Computed values

formula & space group & system & theory & result \\
\hline
MnPd5As & P4/mmm & Si substituting for As, 1 in 4 & PBEsol+DMFT & long-time d-shell moment in the paramagnet (maximum over sites) 4.227 Bohr magnetons; maximum instantaneous local moment of a d shell 4.293 Bohr magnetons \\
rhombohedral Co1 W1(10-10) surface & R-3m, rhombohedral & t_film = 4.6 Å & r²SCAN & electron work function 4.65 eV \\
rhombohedral C1 N7 Ti7 V1 & R3m, rhombohedral & As-on-N substitution (site 5 of 7), 14.3% As-doped & r²SCAN & unit cell dimension a 3.022 Å; lattice constant c 62.23 Å; average nearest-neighbor distance at the 6-coordinate dopant site 2.641 Å; ΔV/V (per-atom volumes) 8.554 % \\
1T-titanium disulfide & - & Co-on-Ti substitution, 1/9 substitution & r2SCAN+rVV10 & substitutional energy 4.08 eV \\
hexagonal Ge1 Pt1 Zr1(11-20) surface & P63mc, hexagonal & t_film = 6.4 Å & r2SCAN+SOC & electron work function 4.40 eV \\
monoclinic Al1 N8 Sc1 Y6 & P2/m, monoclinic & - & OFR2 & theoretical maximum gap around the Fermi energy 0.336 eV; theoretical E_LUMO − E_HOMO 0.336 eV \\
monoclinic Ga4 Ir2 Mn1 & C2/m, monoclinic & - & r²SCAN & atomic volume 15.1 Å³ per atom \\
CoAlF6 & R-3 & (10-10) surface, 7.2 Å film & HSE & electron affinity χ 7.64 eV \\